First-principles data

## MgCu7O8 (magnesium copper oxide) (Cm)
r2SCAN results
average distance from the Cu site to its 4 nearest neighbors: 1.941 Å

## Cs2CuTe2 (cesium copper telluride) (C2/m)
PBEsol results
average distance from the Cu site to its 4 nearest neighbors: 2.636 Å

## Cd3Cu3TeS3Se2 (Cm)
r2SCAN results
average distance from the Cu site to its 4 nearest neighbors: 2.382 Å

## CuMoO4 (copper(II) molybdate) (C2/c)
rVV10 results
average distance from the Cu site to its 4 nearest neighbors: 1.957 Å

## Hg2Cu2S3Te (Cm)
r2SCAN results
average distance from the Cu site to its 4 nearest neighbors: 2.380 Å

## Cu2Al2Se3Te (Pm)
rev-vdW-DF2 results
average distance from the Cu site to its 4 nearest neighbors: 2.500 Å

## KCuZnO2 (potassium copper zinc oxide) (C2/m)
r2SCAN results
average distance from the Cu site to its 4 nearest neighbors: 2.147 Å